HISS + one-dimensional multiphonon theory with HSE06 coupling run on monoclinic HfO2 (P21/c), Hg on Hf's site, net spin 1 μB at charge -1 and 0 μB at charge -2 (remark: the carrier changes its orbital on the way; the host also self-traps holes; from an extrapolated curve; other routes probably dominate; near or past the s-wave limit, so it only shows fast capture; depends on where the coupling is taken; such values missed their lab check badly, and real capture can be far faster) finished: hole capture cross section by direct multiphonon emission at 300 K for the defect in charge state -2 = 1.5e-15 cm²
HSE06 + one-dimensional multiphonon theory run on β-Si3N4 (P63/m), Sn on Si's site, net spin 1 μB at charge -1 and 0 μB at charge -2 (remark: one charge is never the lowest (negative U); it has rearranged away from the named sites; one vibration describes it poorly; depends on where the coupling is taken; such values missed their lab check badly, and real capture can be far faster) finished: electron-capture cross section of the -1 charge state at 300 K, direct multiphonon process = 8.5e-18 cm², electron-capture cross section of the -1 charge state at 150 K, direct multiphonon process = 9.4e-19 cm², electron-capture cross section of the -1 charge state at 450 K, direct multiphonon process = 2.3e-17 cm², nonradiative electron capture coefficient at 300 K, direct multiphonon emission, for a center initially in charge state -1 = 1.2e-10 cm³/s, apparent activation energy for thermally activated electron capture, from σn(T) near 300 K, capture at charge -1 = 0.07 eV
DD-r2SCAN + one-dimensional multiphonon theory with HSE06 coupling run on 4H-SiC, Fe_{i} defect, total magnetization (μB): 2 for q = 0, 1 for q = -1 (remark: from an extrapolated curve; such values missed their lab check badly, and real capture can be far faster) finished: electron-capture cross section of the 0 charge state at 300 K, direct multiphonon process = 2.7e-15 cm²
DD-r2SCAN + one-dimensional multiphonon theory with HSE06 coupling run on GaN, Sb_{Ga} defect, total magnetization (μB): 1 for q = +1, 0 for q = 0 (remark: one vibration describes it poorly; near or past the s-wave limit, so it only shows fast capture; such values missed their lab check badly, and real capture can be far faster) finished: electron-capture cross section of the +1 charge state at 300 K, direct multiphonon process = 5.9e-12 cm²